Calculated properties

HSE06 on r²SCAN geometries gives an O atom (bonded to 4 Zn; 3.03 Å from the defect) at an O vacancy holding one H (charge -1; as H on metal; the missing O was bonded to 4 Zn; nearest metals Zn at 1.9 Å, Zn at 2.0 Å, Zn at 2.1 Å, Zn at 2.2 Å and Zn at 3.4 Å) in amorphous Ga-Zn mixed oxide with a molar Ga-to-Zn ratio of 1:5 (remark: such values missed their lab check; a learned potential made the glass; it may ionize in a larger cell; metals trap two of the electrons, and in HSE06 such forms are almost never as stable as charge +1) a quadrupole coupling C_Q of ¹⁷O of 1.18 MHz. HSE06 on r²SCAN geometries gives an O atom (bonded to 3 Ga at 1.84 to 2.06 Å) in amorphous Ga-Zn oxide (Ga:Zn = 5:1) (defect-free, quenched sample 3) (remark: such values missed their lab check; a learned potential made the glass) a quadrupole coupling C_Q of ¹⁷O of 5.14 MHz. r²SCAN gives an O atom (bonded to 1 In and 2 Ga; 2.59 Å from the defect) at an O vacancy holding two H (charge +2; as one H on metal and a hydroxyl; the missing O was bonded to 1 In and 2 Ga; nearest metals Ga at 1.8 Å, In at 2.2 Å, Ga at 2.5 Å, Ga at 3.4 Å and Ga at 3.8 Å) in a-InGaZnO (In:Ga:Zn = 2:3:1) (remark: such values missed their lab check; a learned potential made the glass) a quadrupole coupling C_Q of ¹⁷O of 4.23 MHz and a field-gradient asymmetry η of 0.89. r²SCAN predicts that an O atom (bonded to 2 In, 1 Ga and 1 Zn at 1.93 to 2.21 Å) in a-InGaZnO (In:Ga:Zn = 3:2:1) (defect-free, quenched sample 5) (remark: such values missed their lab check; a learned potential made the glass) has a quadrupole coupling C_Q of ¹⁷O of 2.80 MHz and a field-gradient asymmetry η of 0.43. r²SCAN gives an O atom (bonded to 3 In and 1 Ga at 1.85 to 2.57 Å) in amorphous In-Ga mixed oxide with a molar In-to-Ga ratio of 2:1 (defect-free, quenched sample 5) (remark: such values missed their lab check; a learned potential made the glass) a quadrupole coupling C_Q of ¹⁷O of -2.28 MHz and a field-gradient asymmetry η of 0.54. HSE06 on r²SCAN geometries gives an O atom (bonded to 3 In and 1 Zn; 3.05 Å from the defect) at an O vacancy (charge +2; the missing O was bonded to 4 Zn; nearest metals Zn at 1.5 Å, Zn at 1.9 Å, Zn at 2.8 Å, Zn at 2.9 Å and Zn at 3.0 Å) in amorphous In-Zn mixed oxide with a molar In-to-Zn ratio of 1:3 (remark: such values missed their lab check; a learned potential made the glass; includes a lasting rearrangement of the glass) a quadrupole coupling C_Q of ¹⁷O of 3.28 MHz. HSE06 on r²SCAN geometries predicts that an O atom (bonded to 1 In, 2 Ga and 1 Zn; 2.83 Å from the defect) at interstitial H (charge +1; as a hydroxyl; nearest metals Zn at 2.5 Å, In at 2.5 Å, In at 2.8 Å, In at 2.9 Å and Ga at 2.9 Å) in a-InGaZnO (In:Ga:Zn = 3:1:2) (remark: such values missed their lab check; a learned potential made the glass) has a quadrupole coupling C_Q of ¹⁷O of 3.35 MHz. r²SCAN predicts that an O atom (bonded to 4 Ga at 1.87 to 2.18 Å) in amorphous In-Ga mixed oxide with a molar In-to-Ga ratio of 1:5 (defect-free, quenched sample 8) (remark: such values missed their lab check; a learned potential made the glass) has a quadrupole coupling C_Q of ¹⁷O of -2.59 MHz and a field-gradient asymmetry η of 0.66. HSE06 on r²SCAN geometries predicts that an O atom (bonded to 4 Zn at 1.92 to 1.98 Å) in amorphous In-Zn mixed oxide with a molar In-to-Zn ratio of 1:5 (defect-free, quenched sample 3) (remark: such values missed their lab check; a learned potential made the glass; the sign means little, as η is near 1) has a quadrupole coupling C_Q of ¹⁷O of -2.33 MHz. HSE06 on r²SCAN geometries gives an O atom (bonded to 3 In and 1 Zn; 2.84 Å from the defect) at an O vacancy (charge 0; the missing O was bonded to 2 In and 1 Zn; nearest metals In at 1.5 Å, In at 1.9 Å, Zn at 2.1 Å, Zn at 3.6 Å and In at 3.6 Å) in amorphous In-Zn oxide (In:Zn = 2:1) (remark: such values missed their lab check; a learned potential made the glass; includes a lasting rearrangement of the glass) a quadrupole coupling C_Q of ¹⁷O of 2.81 MHz. r²SCAN predicts that an O atom (bonded to 4 Zn at 1.93 to 2.15 Å) in amorphous Ga-Zn oxide (Ga:Zn = 1:1) (defect-free, quenched sample 6) (remark: such values missed their lab check; a learned potential made the glass) has a quadrupole coupling C_Q of ¹⁷O of -3.38 MHz and a field-gradient asymmetry η of 0.65. r²SCAN predicts that an O atom (bonded to 1 In and 2 Ga at 1.81 to 2.09 Å) in amorphous In-Ga-Zn oxide (In:Ga:Zn = 1:4:1) (defect-free, quenched sample 8) (remark: such values missed their lab check; a learned potential made the glass) has a quadrupole coupling C_Q of ¹⁷O of 4.58 MHz and a field-gradient asymmetry η of 0.15.